DFT results

In2O3 with an amorphous structure, O atom (neighbours In at 2.07 Å (which has 5 O), In at 2.08 Å (6 O), In at 2.10 Å (5 O); 2.94 Å from the defect) at an O vacancy (charge +2; the missing O was bonded to 3 In; nearest metals In at 2.4 Å, In at 2.6 Å, In at 2.8 Å, In at 3.8 Å and In at 3.9 Å) / HSE06 ΔSCF on r²SCAN geometries (remark: not checked against measurements; a learned potential made the glass; without the cell's charged background, about 0.2 eV higher per unit of positive charge) / ΔBE(O 1s) relative to the O mean in the defect-free film: 0.06 eV
amorphous InGaZnO_x (In/Ga/Zn molar ratio 4/1/1), O atom (neighbours Ga at 1.92 Å (which has 4 O), Ga at 1.96 Å (5 O), Zn at 1.99 Å (4 O), In at 2.27 Å (6 O)), defect-free quenched configuration #4 / HSE06 ΔSCF on r²SCAN geometries (remark: not checked against measurements; a learned potential made the glass) / ΔBE(O 1s) relative to the O mean in the defect-free film: 0.66 eV
Mo(110)/a-Al2O3/Mo(110), O atom (bonded to 1 Al at 1.81 Å and 3 Mo at 2.09 to 2.15 Å; 1.3 Å outside the electrode's outer plane) in a stack / PBEsol ΔSCF on r²SCAN geometries (remark: atoms' shifts narrowly missed their lab check; one small model of the interface; the stack has a lower, rebuilt form; the shift's zero is unsure by a few tenths of an eV) / O 1s peak shift toward higher binding energy from the average position in a-Al2O3 at 3 to 5.5 Å from the metal surface: -0.19 eV / initial-state contribution to the O 1s core-level shift relative to the mean line in the amorphous Al2O3 at 3 to 5.5 Å from the metal: 0.92 eV / electronic relaxation contribution to the O 1s BE shift vs. the average over oxygen atoms 3 to 5.5 Å from the metal in amorphous Al2O3: -1.11 eV
amorphous InGaZnO_x (In/Ga/Zn molar ratio 3/1/2), O atom (of a hydroxyl; neighbours Ga at 1.84 Å (which has 4 O), In at 2.21 Å (6 O); H at 0.966 Å; 0.97 Å from the defect) at interstitial H (charge -1; as a hydroxyl; nearest metals Ga at 2.3 Å, In at 2.7 Å, In at 2.7 Å, Zn at 3.1 Å and In at 3.2 Å) / HSE06 ΔSCF on r²SCAN geometries (remark: a learned potential made the glass; metals trap two of the electrons, and in HSE06 such forms are almost never as stable as charge +1; includes a lasting rearrangement of the glass; without the cell's charged background, about 0.2 eV higher per unit of positive charge) / ΔBE(O 1s) relative to the O mean in the defect-free film: 1.28 eV
amorphous InGaZnO4 of low density (5.24 g/cm³), O atom (neighbours In at 2.05 Å (which has 4 O), In at 2.08 Å (5 O), In at 2.13 Å (6 O)), defect-free, quenched sample 8 / r²SCAN ΔSCF (remark: not checked against measurements; a learned potential made the glass) / ΔBE(O 1s) relative to the O mean in the defect-free film: -0.21 eV
tetragonal rutile tin(IV) oxide, Sb_Sn-Al_Sn, charge 0, atom: O with 1 Sb at 1.99 Å, 1 Al at 2.02 Å and 1 Sn at 2.09 Å, 2.0 Å from the defect / HSE06 ΔSCF on r²SCAN geometries (remark: such values missed their lab check) / change in oxygen 1s binding energy from its perfect-crystal value: 0.08 eV
amorphous InGaZnO_x (In/Ga/Zn molar ratio 2/1/2), O atom (neighbours Ga at 1.81 Å (which has 4 O), Ga at 1.85 Å (4 O), Zn at 1.95 Å (4 O)), defect-free quenched configuration #1 / HSE06 ΔSCF on r²SCAN geometries (remark: not checked against measurements; a learned potential made the glass) / ΔBE(O 1s) relative to the O mean in the defect-free film: 0.39 eV
monoclinic hafnium(IV) oxide (P21/c, No. 14), v_O-N_O, charge +1, on the O site with 3 Hf at 2.04 to 2.14 Å and the O site with 4 Hf at 2.14 to 2.25 Å, atom: O with 4 Hf at 2.02 to 2.29 Å, 4.1 Å from the defect / PBEsol ΔSCF on r²SCAN geometries (remark: such values missed their lab check) / O 1s core-level shift relative to the same site in the perfect crystal: 0.56 eV / O 1s BE shift referenced to the mean over O sites in the pristine host: 0.80 eV
bare GaAs(110), O atom (bonded to Mo, and to Ga of the surface; one of 2 alike) of intact adsorbed MoO2Cl2, coverage 0.74 per nm² / PBEsol ΔSCF on r²SCAN+rVV10 geometries (remark: not checked against measurements; less sure, as electrons probably drifted into a level that the hole pulls down) / O 1s core-electron binding energy shift (ΔCEBE) relative to O bound to Mo in an isolated MoO2Cl2 molecule: -2.39 eV
amorphous SiO2 with 4.1 Si-CH3 per nm², O atom (in a molecule with no bond to the surface; bonded to C and Si; one of 3 alike) of intact adsorbed (3-aminopropyl)triethoxysilane, coverage 0.69 per nm² / r²SCAN ΔSCF on r²SCAN+rVV10 geometries (remark: not checked against measurements; one small patch, and a learned potential made the glass) / core-level O 1s binding-energy shift (relative to O bonded to C and Si in gaseous APTES): -0.32 eV / initial-state part of the O 1s shift (relative to O bonded to C and Si in gaseous APTES): 0.28 eV / final-state (screening) part of the O 1s shift (relative to O bonded to C and Si in gaseous APTES): -0.60 eV
amorphous InGaZnO_x (In/Ga/Zn molar ratio 2/2/1), O atom (neighbours Ga at 1.89 Å (which has 4 O), In at 2.13 Å (5 O), In at 2.27 Å (5 O), In at 2.32 Å (5 O)), defect-free quenched configuration #7 / r²SCAN ΔSCF (remark: not checked against measurements; a learned potential made the glass) / ΔBE(O 1s) relative to the O mean in the defect-free film: 0.34 eV
rock-salt magnesium monoxide, Sn_Mg defect, charge 0, atom: O with 5 Mg at 1.97 to 2.15 Å and 1 Sn at 2.31 Å, 2.3 Å from the defect / HSE06 ΔSCF on r²SCAN geometries (remark: such values missed their lab check) / change in oxygen 1s binding energy from its perfect-crystal value: -0.56 eV